DFT results

intermetallic ScPtNiGa (P-6m2, No. 187) / DFT-PBEsol / elastic constant C33: 228.8 GPa / elastic constant C44: 47.78 GPa / νH: 0.359 / speed of sound (longitudinal, polycrystalline): 4.621 km/s / speed of sound (shear waves, polycrystal): 2.170 km/s / Debye temperature (elastic): 291.8 K
yttrium ruthenium iridium silicide YRuIrSi₂ (I-4m2, No. 119) / DFT-PBEsol / elastic constant C33: 289.9 GPa / elastic constant C44: 95.88 GPa / νH: 0.257
Y2Pt3Cu (P63/mmc) / DFT-PBEsol / elastic constant C33: 277.5 GPa / elastic constant C44: 45.16 GPa / νH: 0.315 / speed of sound (longitudinal, polycrystalline): 4.420 km/s / speed of sound (shear waves, polycrystal): 2.297 km/s / Debye temperature (elastic): 293.9 K
Ag2Cu5 (R-3m) / DFT-PBEsol / elastic constant C33: 238.5 GPa / elastic constant C44: 39.51 GPa / νH: 0.359 / speed of sound (longitudinal, polycrystalline): 4.631 km/s / speed of sound (shear waves, polycrystal): 2.174 km/s / Debye temperature (elastic): 309.5 K
hafnium carbide Hf₂C (P-3m1, No. 164) / DFT-r2SCAN / elastic constant C33: 292.6 GPa / elastic constant C44: 28.46 GPa / νH: 0.306 / speed of sound (longitudinal, polycrystalline): 4.363 km/s / speed of sound (shear waves, polycrystal): 2.307 km/s / Debye temperature (elastic): 301.9 K
Pt5Zn (P4/mmm) / DFT-PBEsol / elastic constant C33: 314.2 GPa / elastic constant C44: 79.77 GPa / νH: 0.378 / speed of sound (longitudinal, polycrystalline): 4.212 km/s / speed of sound (shear waves, polycrystal): 1.866 km/s / Debye temperature (elastic): 256.0 K
molybdenum cobalt nickel silicide Mo₂CoNiSi₂ (R3m, No. 160) / DFT-PBEsol / elastic constant C33: 291.9 GPa / elastic constant C44: 68.49 GPa / νH: 0.360 / speed of sound (longitudinal, polycrystalline): 6.481 km/s / speed of sound (shear waves, polycrystal): 3.027 km/s / Debye temperature (elastic): 421.7 K
LaPd4Sn6 (I-42m) / DFT-PBEsol / elastic constant C33: 123.9 GPa / elastic constant C44: 23.34 GPa / νH: 0.403 / speed of sound (longitudinal, polycrystalline): 3.704 km/s / speed of sound (shear waves, polycrystal): 1.492 km/s / Debye temperature (elastic): 179.1 K
B82-Zr2Al (P63/mmc) / DFT-PBEsol / elastic constant C33: 202.3 GPa / elastic constant C44: 59.90 GPa / νH: 0.278 / speed of sound (longitudinal, polycrystalline): 5.667 km/s / speed of sound (shear waves, polycrystal): 3.141 km/s / Debye temperature (elastic): 384.0 K
intermetallic Ti₂W₅ (R-3m, No. 166) / DFT-HSE06 / elastic constant C33: 434.0 GPa / elastic constant C44: 95.46 GPa / νH: 0.341
Sc6MnAs2 (P-62m) / DFT-PBEsol / elastic constant C33: 134.3 GPa / elastic constant C44: 69.21 GPa / νH: 0.251 / speed of sound (longitudinal, polycrystalline): 5.920 km/s / speed of sound (shear waves, polycrystal): 3.415 km/s / Debye temperature (elastic): 422.0 K
SnZnTe2 (P63mc) / rVV10 / elastic constant C33: 35.48 GPa / elastic constant C44: 5.12 GPa / νH: 0.312
intermetallic LaAu₂In₂ (I4/mmm, No. 139) / DFT-PBEsol / elastic constant C33: 130.4 GPa / elastic constant C44: 27.89 GPa / νH: 0.383 / speed of sound (longitudinal, polycrystalline): 3.355 km/s / speed of sound (shear waves, polycrystal): 1.461 km/s / Debye temperature (elastic): 171.8 K
tantalum tungsten carbide Ta₂WC₃ (I4/mmm, No. 139) / DFT-PBEsol / elastic constant C33: 807.4 GPa / elastic constant C44: 165.1 GPa / νH: 0.245 / speed of sound (longitudinal, polycrystalline): 6.576 km/s / speed of sound (shear waves, polycrystal): 3.822 km/s / Debye temperature (elastic): 573.0 K
BaGeP₂ (I-42d, No. 122) / DFT-PBEsol / elastic constant C33: 53.06 GPa / elastic constant C44: 19.39 GPa / νH: 0.300 / speed of sound (longitudinal, polycrystalline): 4.293 km/s / speed of sound (shear waves, polycrystal): 2.295 km/s / Debye temperature (elastic): 260.1 K
intermetallic Ti₄Fe₅Al (P4/mmm, No. 123) / DFT-PBEsol / elastic constant C33: 397.8 GPa / elastic constant C44: 80.60 GPa / νH: 0.284 / speed of sound (longitudinal, polycrystalline): 7.149 km/s / speed of sound (shear waves, polycrystal): 3.928 km/s / Debye temperature (elastic): 566.1 K
intermetallic Cu₄Al₃ (R-3, No. 148) / DFT-r2SCAN / elastic constant C33: 300.4 GPa / elastic constant C44: 43.44 GPa / νH: 0.345
Y₄InSe₂S (I4/mmm, No. 139) / DFT-PBEsol / elastic constant C33: 201.2 GPa / elastic constant C44: 26.66 GPa / frequency of the highest optical mode at Γ in the computed cell: 282.5 cm⁻¹ / mixing enthalpy with respect to I4/mmm Y₄InSe₃ and I4/mmm Y₄InS₃: 1.407 meV/atom / νH: 0.265 / speed of sound (longitudinal, polycrystalline): 4.837 km/s
intermetallic RhGa₄Al (I4/mcm, No. 140) / DFT-r2SCAN / elastic constant C33: 211.5 GPa / elastic constant C44: 14.22 GPa / νH: 0.367 / speed of sound (longitudinal, polycrystalline): 4.559 km/s / speed of sound (shear waves, polycrystal): 2.088 km/s / Debye temperature (elastic): 275.6 K
Hf2NiCu3Ga2 (P3m1) / DFT-PBEsol / elastic constant C33: 272.9 GPa / elastic constant C44: 71.18 GPa / νH: 0.299 / speed of sound (longitudinal, polycrystalline): 4.851 km/s / speed of sound (shear waves, polycrystal): 2.598 km/s / Debye temperature (elastic): 354.6 K
intermetallic Ti₄AgZn (P4/mmm, No. 123) / DFT-PBEsol / elastic constant C33: 148.1 GPa / elastic constant C44: 95.88 GPa / νH: 0.318 / speed of sound (longitudinal, polycrystalline): 5.561 km/s / speed of sound (shear waves, polycrystal): 2.875 km/s / Debye temperature (elastic): 379.2 K
intermetallic Zr₂Pd₄ZnAl (P-3m1, No. 164) / DFT-PBEsol / elastic constant C33: 260.4 GPa / elastic constant C44: 40.99 GPa / νH: 0.359 / speed of sound (longitudinal, polycrystalline): 5.094 km/s / speed of sound (shear waves, polycrystal): 2.386 km/s / Debye temperature (elastic): 313.0 K
intermetallic Ni₃InAl₂ (P4/mmm, No. 123) / DFT-PBEsol / elastic constant C33: 236.0 GPa / elastic constant C44: 87.55 GPa / νH: 0.309 / speed of sound (longitudinal, polycrystalline): 5.783 km/s / speed of sound (shear waves, polycrystal): 3.042 km/s / Debye temperature (elastic): 433.0 K
strontium magnesium oxide SrMgO₂ (P3₁21, No. 152) / DFT-r2SCAN / elastic constant C33: 147.7 GPa / elastic constant C44: 40.46 GPa / νH: 0.306 / speed of sound (longitudinal, polycrystalline): 6.223 km/s / speed of sound (shear waves, polycrystal): 3.289 km/s / Debye temperature (elastic): 440.9 K
intermetallic V₂In (I4/mmm, No. 139) / DFT-HSE06 / elastic constant C33: 210.5 GPa / elastic constant C44: 116.5 GPa / νH: 0.239 / speed of sound (longitudinal, polycrystalline): 5.982 km/s / speed of sound (shear waves, polycrystal): 3.505 km/s / Debye temperature (elastic): 461.7 K
TaSi₂C₃ (I-4m2, No. 119) / DFT-PBEsol / elastic constant C33: 318.6 GPa / elastic constant C44: 79.41 GPa / νH: 0.331 / speed of sound (longitudinal, polycrystalline): 7.005 km/s / speed of sound (shear waves, polycrystal): 3.519 km/s / Debye temperature (elastic): 518.8 K
intermetallic SrMgPd₂Ga (I-4m2, No. 119) / DFT-PBEsol / elastic constant C33: 105.4 GPa / elastic constant C44: 27.02 GPa / νH: 0.360 / speed of sound (longitudinal, polycrystalline): 4.006 km/s / speed of sound (shear waves, polycrystal): 1.871 km/s / Debye temperature (elastic): 229.5 K
intermetallic SrCa₂MgAu₄ (R-3m, No. 166) / DFT-PBEsol / elastic constant C33: 39.16 GPa / elastic constant C44: 8.81 GPa / νH: 0.383 / speed of sound (longitudinal, polycrystalline): 2.515 km/s / speed of sound (shear waves, polycrystal): 1.094 km/s / Debye temperature (elastic): 129.9 K
intermetallic Sc₃RuAl₃Sn₂ (P-62m, No. 189) / DFT-PBEsol / elastic constant C33: 162.4 GPa / elastic constant C44: 77.05 GPa / νH: 0.244 / speed of sound (longitudinal, polycrystalline): 5.639 km/s / speed of sound (shear waves, polycrystal): 3.280 km/s / Debye temperature (elastic): 405.0 K
Sc3Pt3CuGe2 (P-62m) / DFT-PBEsol / elastic constant C33: 198.7 GPa / elastic constant C44: 72.21 GPa / νH: 0.313 / speed of sound (longitudinal, polycrystalline): 4.850 km/s / speed of sound (shear waves, polycrystal): 2.530 km/s / Debye temperature (elastic): 332.3 K
Ru₅GeSi₄ (P4/mmm, No. 123) / DFT-PBEsol / elastic constant C33: 498.3 GPa / elastic constant C44: 82.83 GPa / νH: 0.317 / speed of sound (longitudinal, polycrystalline): 6.789 km/s / speed of sound (shear waves, polycrystal): 3.516 km/s / Debye temperature (elastic): 503.6 K
Zr4In2N (I41/amd) / DFT-PBEsol / elastic constant C33: 170.8 GPa / elastic constant C44: 42.35 GPa / νH: 0.305 / speed of sound (longitudinal, polycrystalline): 5.181 km/s / speed of sound (shear waves, polycrystal): 2.745 km/s / Debye temperature (elastic): 342.5 K